LDA gives In4Al2B2SbAs7 [Amm2] a formation energy referenced to the Pmm2 phases of In₂AlBSb₄ and In₂AlBAs₄ of -9.004 meV atom⁻¹.

GGA-PBEsol predicts that In4Al2B2Sb7As [Amm2] has a formation energy referenced to the Pmm2 phases of In₂AlBSb₄ and In₂AlBAs₄ of -6.183 meV atom⁻¹.